Simulation summary

Formula	System	Method	Remark	Dissociation energy for release of a free Cl atom, EF = E_VBM of a-InGa₃Zn₂O₈ [eV]	Cl binding energy with EF at midgap of a-InGa₃Zn₂O₈ (free-atom reference, positive = bound) [eV]	E_bind of Cl (isolated-atom reference, positive = stable against loss of the atom), EF at the amorphous InGa₃Zn₂O₈ CBM [eV]
V_O–Cl complex near the a-Al₂O₃/a-InGa₃Zn₂O₈ interface	a-InGa₃Zn₂O₈ side of interface 1, d = 0.3 Å	DFT-r2SCAN	one site in one model; includes a wider rearrangement of the stack; a lower structure may be missing; not checked against measurements	1.29	2.15	3.00